ωB97M-V//ωB97X-D3(BJ) gives the gas-phase ligand exchange GeH4 + Al(N(CH3)2)3 → GeH3N(CH3)2 + AlH(N(CH3)2)2 (remark: not checked against measurements) an enthalpy change from reactants to products at 298 K of 78.0 kJ mol⁻¹, a Gibbs free energy change for the reaction at 100 °C and 1 bar of 61.2 kJ mol⁻¹, a Gibbs free energy change for the reaction at 200 °C and 1 bar of 56.2 kJ mol⁻¹, a Gibbs free energy change for the reaction at 300 °C and 1 bar of 51.1 kJ mol⁻¹ and a Gibbs free energy change for the reaction at 400 °C and 1 bar of 45.9 kJ mol⁻¹.

PBEsol ΔSCF on HSE06 geometries gives an O atom (bonded to 2 Zr at 2.06 to 2.22 Å and 2 Hf at 2.11 to 2.38 Å; 2.7 Å from the defect's centre; 2.9 Å into the orthorhombic Hf0.5Zr0.5O2 from the interface) at an O vacancy (charge +2; 4.5 Å into the orthorhombic Hf0.5Zr0.5O2 from the interface) in a stack of o-Hf0.5Zr0.5O2(100) on a-SiO2 (remark: atoms' shifts narrowly missed their lab check; one small model of the interface; the alloy is an ordered stand-in) an EB(O 1s, with defect) − EB(O 1s, same atom without defect) of 0.51 eV, a contribution of initial-state effects to the oxygen 1s XPS shift compared with the same atom without the defect of 0.53 eV and a ΔEB^final(O 1s), screening term only, vs. the same atom without the defect of -0.02 eV.

HSE gives a carbon-on-silicon antisite complexed with aluminum on the silicon site in β-SiC (lowest formation energy configuration for each q) (remark: a charge isn't stable at this strain; not checked against measurements) an ε(+1/0) − E_VBM at ΔV/V = -1.5% (hydrostatic) of -0.070 eV, a charge transition level ε(+1/0) relative to the VBM at -2% biaxial strain in the (001) plane, most favorable defect orientation of -0.209 eV, a charge transition level ε(+1/0) relative to the VBM at +2% biaxial strain in the (001) plane, most favorable defect orientation of -0.055 eV and a (+1/0) charge transition level above the VBM at -1% strain under uniaxial stress along [110], most favorable defect orientation of -0.107 eV.

LDA gives a bilayer of WSiGeN4 (N-Si-N-W-N-Ge-N from the bottom) on WSi2N4 in AbBcBbA BcCaCcB stacking (stacking listed bottom to top, anions in uppercase, layers strained to a common in-plane lattice constant) (remark: not checked against measurements) an Ev vs. top-surface vacuum level of -5.628 eV and a CBM energy referenced to the top-surface vacuum level of -3.947 eV.

RPBE//rev-vdW-DF2 predicts that the reaction (CH3)2NNH2* → N(CH3)2* + NH2* on Mo(110) precovered with 2.3 (EtCp) per nm² (1.75 nm² cell) (remark: the clean surface's cell may differ in width) has a transition-state energy relative to that on the clean surface, both referenced to the gas phase of 1.55 eV.

harmonic transition-state theory on r²SCAN+rVV10//rev-vdW-DF2 predicts that the dissociation of adsorbed CH3CH(CH3)OH into adsorbed CH3CH(CH2)OH and H on Ir(111) at an EtCp precoverage of 1.9 nm⁻² (slab cell with a surface area of 1.61 nm²) (remark: the same calculation in rev-vdW-DF2 missed its lab check on clean surfaces' barriers; any barrier to entering the layer is left out; may be too fast, as any rise to the separated fragments isn't counted) has a base-10 logarithm of the reaction probability per incident gas molecule at 300 °C, if not blocked by the layer of -3.2.

r²SCAN predicts that hydrogen at an interstitial site complexed with magnesium on the boron site in c-BN (lowest formation energy configuration for each q) (remark: not checked against measurements) has a V_rel (q = -2, EF = VBM) of 15.1 Å^3, a relaxation volume in charge state -2 with the Fermi level at the conduction band minimum of 14.0 Å^3, a lower bound over defect orientations of the formation energy change per unit tensile biaxial strain in the (001) plane, charge -2, Fermi level at VBM of -590 meV/%, an upper bound over defect orientations of the formation energy change per unit tensile biaxial strain in the (001) plane, charge -2, Fermi level at VBM of -557 meV/%, a lowest slope of formation energy vs. tensile strain among defect orientations, uniaxial stress along [110], charge -2, Fermi level at the valence band maximum of -315 meV/% and a strain coefficient of the formation energy (tension positive) for uniaxial loading along [110] with free lateral relaxation, most positive over orientations, charge -2, Fermi level at EV of -276 meV/%.

r²SCAN-D4//ωB97X-D3(BJ) predicts that the gas-phase dissociative ionization e⁻ + V(NtBu)H3 → VH3 + NtBu⁺ (rearranged) + 2 e⁻ (remark: not checked against measurements; the double hybrid and the other functionals disagree) has a thermodynamic threshold energy at 0 K of 10.36 eV.

RPBE on rescaled r²SCAN geometries gives one carbon atom introduced into the amorphous TaN structure (one supercell, lowest-energy site, neighbors Ta 2.10, Ta 2.10, Ta 2.11, Ta 2.28, Ta 2.34, Ta 2.39 Å, no zero-point energy) (remark: not checked against measurements; the glass itself settled at a site, which makes this unsure; a most stable site has a host atom moved to another place, and a lower one may have been missed; a learned potential made the glass) a solution energy per solute atom at the energetically preferred site, with respect to diamond of -1.09 eV.

HSE gives titanium on the hafnium site in HfO2 [Pca2_1] (charge +1, spin 1/2, about C1 symmetry, nucleus: Hf with 7 O at 2.03 to 2.26 Å, 2.26 Å from the atom with the most spin) (remark: a lower, rearranged state exists; the electron may be partly the host's own) an atomic spin population (Voronoi partitioning) of -0.004 electrons and a d-orbital spin population in the atom's PAW sphere of -0.005 electrons.

RPBE predicts that hydrogen at an interstitial site complexed with rhenium on the tungsten site in 2H-WSe2 (2H polytype, at the measured lattice, charge 0, C2v symmetry, local vibrational mode: the 2nd highest of 3) has a harmonic frequency of 1227 1/cm.

PBEsol on HSE06 geometries predicts that a substitutional indium atom complexed with a substitutional carbon atom in Si (charge 0, spin 1/2, about Cs symmetry, nucleus: Si with 4 Si at 2.34 to 2.36 Å, 3.77 Å from the atom with the most spin, mean of 2 alike) (remark: the cell is far too small for this state) has an atomic spin population (Voronoi partitioning) of 0.011 electrons.

HSE06 on r²SCAN geometries gives an O atom (bonded to 3 Ga; 2.59 Å from the defect) at interstitial H (charge -1; as H on metal; nearest metals Ga at 1.6 Å, Ga at 2.6 Å, Ga at 2.7 Å, Ga at 2.8 Å and Zn at 2.9 Å) in amorphous Ga-Zn mixed oxide with a molar Ga-to-Zn ratio of 5:1 (remark: such values missed their lab check; a learned potential made the glass; usually not the lowest form at this charge) a C_Q (e²qQ/h) of ¹⁷O of 4.27 MHz.

r²SCAN+rVV10 gives the reaction O-Sb(OEt)2* + H2O + H2O → O-Sb(OH)(OEt)* + EtOH + H2O (co-reactant's ligand exchange; following O-H* + Sb(OEt)3 → O-Sb(OEt)2* + EtOH; the grafted Sb is bonded to one O of the surface) on α-cristobalite SiO2(101) with 4.9 single silanols per nm² (1.63 nm² cell) a lower limit of the transition-state imaginary frequency of 696 1/cm.

binary-encounter-Bethe (BEB) theory on G0W0 levels//ωB97X-D3(BJ) predicts that gaseous SiBr(NMe2)2 (name: bromobis(dimethylamido)silicon) (remark: this method missed its lab check) has a maximum total ionisation cross section by electron impact of 24.9 Å².

RPBE//r²SCAN+rVV10 predicts that the reaction CH3(g) + H* → CH4(g) (abstraction by a radical) at a surface N adatom on AlN(0001) 2×2 (N adatoms, H-covered) (in-plane supercell area 1.00 nm²) (remark: not checked against measurements) has a reaction energy ΔE, separated reactants → separated products of 0.25 eV, a ΔE_rxn from the separated reactants to the adsorbed products, prior to desorption of 0.27 eV and an E_des (product) of -0.02 eV.